{"formula": "rutile titanium dioxide", "case": "defect pair of Ga on the Ti site and Al on the Ti site, charge -2, atom: Ga with 6 O at 1.96 to 1.99 Å, part of the defect", "xc": "r2SCAN ΔSCF", "remark": "such values missed their lab check, which had only other elements", "Ga 2p BE shift referenced to the gallium-on-titanium defect with charge -1 [eV]": 0.00, "initial-state component of the Ga 2p XPS chemical shift, referenced to gallium substituting for titanium in the -1 charge state [eV]": -0.01, "final-state contribution to the Ga 2p core-level shift relative to Ga on the Ti site in charge state -1 [eV]": 0.01}
{"formula": "amorphous Al2O3 on β-Ga2O3(-201)", "case": "Ga atom (bonded to 1 H at 1.57 Å and 3 O at 1.88 to 1.93 Å; bonded to the added H; 0.2 Å into the β-Ga2O3 from the interface) at interstitial H (charge -1; 1.1 Å into the amorphous Al2O3 from the interface) in a stack", "xc": "r2SCAN ΔSCF on HSE06 geometries", "remark": "atoms' shifts narrowly missed their lab check; one small model of the interface; the glass has partly ordered", "defect-induced shift in the Ga 2p binding energy of the same atom [eV]": -1.19}
{"formula": "a-Al2O3 on a-InGaZnO4", "case": "Ga atom (bonded to 4 O at 1.77 to 1.94 Å; 2.7 Å from the defect's centre; 0.5 Å into the amorphous InGaZnO4 from the interface) at an O vacancy (charge +2; 0.2 Å into the amorphous InGaZnO4 from the interface) in a stack", "xc": "PBEsol ΔSCF on HSE06 geometries", "remark": "atoms' shifts narrowly missed their lab check; one small model of the interface; includes a wider rearrangement of the stack; not converged with the cell's size", "defect-induced shift in the Ga 2p binding energy of the same atom [eV]": 0.82, "Ga 2p core-level shift in the initial-state approximation, with respect to the same atom in the absence of the defect [eV]": 0.81}
{"formula": "amorphous In-Ga-O with In:Ga = 2:1", "case": "Ga atom (with a share of the trapped electrons; neighbours O at 1.90, 1.91 and 1.92 Å; nearest metal Ga at 2.55 Å; 1.57 Å from the defect) at an O vacancy (charge 0; the missing O was bonded to 2 In and 2 Ga; nearest metals Ga at 1.6 Å, Ga at 1.7 Å, In at 2.6 Å, In at 2.8 Å and Ga at 3.4 Å)", "xc": "LAK ΔSCF on r2SCAN geometries", "remark": "not checked against measurements; a learned potential made the glass; includes a lasting rearrangement of the glass", "ΔEB(Ga 2p) with respect to the pristine-film Ga average [eV]": 0.05}
{"formula": "amorphous In-Ga-O with In:Ga = 1:5", "case": "Ga atom (with a share of the trapped electrons; neighbours O at 1.82, 1.88 and 1.94 Å; nearest metal Ga at 2.48 Å; 1.45 Å from the defect) at an O vacancy (charge 0; the missing O was bonded to 3 Ga; nearest metals Ga at 1.5 Å, Ga at 1.5 Å, Ga at 3.4 Å, Ga at 3.7 Å and Ga at 3.7 Å)", "xc": "HSE06 ΔSCF on r2SCAN geometries", "remark": "not checked against measurements; a learned potential made the glass; includes a lasting rearrangement of the glass", "ΔEB(Ga 2p) with respect to the pristine-film Ga average [eV]": -0.94}
{"formula": "InGaZnO4 (amorphous, quench rate = 3 K/ps)", "case": "Ga atom (with a share of the trapped electrons; neighbours O at 1.86, 1.87 and 1.91 Å; nearest metal In at 2.64 Å; 2.58 Å from the defect) at an O vacancy holding one H (charge -1; as H on metal; the missing O was bonded to 1 In, 1 Ga and 1 Zn; nearest metals Zn at 1.7 Å, In at 2.0 Å, Ga at 2.6 Å, Ga at 3.4 Å and Ga at 3.6 Å)", "xc": "HSE06 ΔSCF on r2SCAN geometries", "remark": "not checked against measurements; a learned potential made the glass; metals trap two of the electrons, and in HSE06 such forms are almost never as stable as charge +1; without the cell's charged background, about 0.2 eV higher per unit of positive charge", "ΔEB(Ga 2p) with respect to the pristine-film Ga average [eV]": -0.39}
{"formula": "amorphous In-Ga-Zn-O (In:Ga:Zn = 2:1:3)", "case": "metal with a share of the trapped electrons at an O vacancy (charge 0)", "xc": "r2SCAN ΔSCF", "remark": "not checked against measurements; a learned potential made the glass; some sites may ionize in a larger cell", "mean Ga 2p core-level binding-energy shift over 7 Ga sites (relative to the Ga mean in the defect-free film) [eV]": -0.60, "Ga 2p XPS binding-energy shift from the element's average in the defect-free film (lowest of 7 sites occupied by Ga) [eV]": -1.28, "highest Ga 2p core-level shift among 7 Ga sites, relative to the mean Ga 2p binding energy of the defect-free film [eV]": -0.37, "site-to-site variation (1σ) in the Ga 2p core-level shift across the 7 sites where the atom in question is Ga [eV]": 0.31}
{"formula": "amorphous Ga-Zn-O with Ga:Zn = 5:1", "case": "Ga atom (with a share of the trapped electrons; neighbours O at 1.92, 1.92, 1.93 and 2.33 Å; nearest metal Ga at 2.41 Å; 1.76 Å from the defect) at an O vacancy (charge 0; the missing O was bonded to 3 Ga and 1 Zn; nearest metals Ga at 1.4 Å, Ga at 1.8 Å, Zn at 2.6 Å, Ga at 2.8 Å and Ga at 3.5 Å)", "xc": "HSE06 ΔSCF on r2SCAN geometries", "remark": "not checked against measurements; a learned potential made the glass; includes a lasting rearrangement of the glass", "ΔEB(Ga 2p) with respect to the pristine-film Ga average [eV]": -0.72}
{"formula": "gallium nitride", "case": "defect pair of a vacant N site and Sc on the Ga site, charge +1, atom: Ga with 3 N at 1.92 to 1.95 Å, 2.0 Å from the defect", "xc": "r2SCAN ΔSCF", "remark": "such values missed their lab check, which had only other elements", "Ga 2p core-level shift relative to the perfect crystal [eV]": 0.58, "initial-state component of the gallium 2p XPS chemical shift, referenced to the defect-free host [eV]": 0.97, "final-state contribution to the Ga 2p core-level shift relative to the perfect crystal [eV]": -0.39}
{"formula": "amorphous Ga-Zn-O with Ga:Zn = 1:2", "case": "Ga atom (neighbours O at 1.79, 1.80, 1.85 and 1.87 Å; nearest metal Zn at 3.21 Å; 2.52 Å from the defect) at interstitial H (charge +1; as a hydroxyl; nearest metals Zn at 2.5 Å, Ga at 2.5 Å, Zn at 2.6 Å, Zn at 2.9 Å and Zn at 3.1 Å)", "xc": "r2SCAN ΔSCF", "remark": "not checked against measurements; a learned potential made the glass; without the cell's charged background, about 0.2 eV higher per unit of positive charge", "ΔEB(Ga 2p) with respect to the pristine-film Ga average [eV]": 0.10}
{"formula": "Si3N4 on polar-face GaN", "case": "Ga atom (bonded to 3 N at 1.96 to 2.09 Å and 1 Ga at 2.65 Å; 1.8 Å from the defect's centre; 6.2 Å into the GaN from the interface at the Ga face (0001) of GaN) at an N vacancy (charge -1; 6.0 Å into the GaN from the interface at the N face (000-1) of GaN) in a stack", "xc": "PBEsol ΔSCF on HSE06 geometries", "remark": "atoms' shifts narrowly missed their lab check; one small model of the interface", "defect-induced shift in the Ga 2p binding energy of the same atom [eV]": -0.77, "Ga 2p core-level shift in the initial-state approximation, with respect to the same atom in the absence of the defect [eV]": -0.29, "core-hole screening contribution to the Ga 2p shift with respect to the same atom in the absence of the defect [eV]": -0.48}
{"formula": "amorphous Ga-Zn oxide (Ga:Zn = 1:5)", "case": "Ga atom (with a share of the trapped electrons; neighbours O at 1.83, 1.94 and 1.94 Å; nearest metal Ga at 2.41 Å; 3.44 Å from the defect) at interstitial H (charge -1; as a hydroxyl; nearest metals Ga at 2.3 Å, Zn at 2.6 Å, Zn at 2.7 Å, Ga at 2.7 Å and Ga at 3.4 Å)", "xc": "r2SCAN ΔSCF", "remark": "not checked against measurements; a learned potential made the glass; metals trap two of the electrons, and in HSE06 such forms are almost never as stable as charge +1; without the cell's charged background, about 0.2 eV higher per unit of positive charge", "ΔEB(Ga 2p) with respect to the pristine-film Ga average [eV]": -0.46}